First-principles data

Formula; Space group; Method; Bulk modulus B0 [GPa]
CdAg; Pm-3m; DFT (PBEsol); 100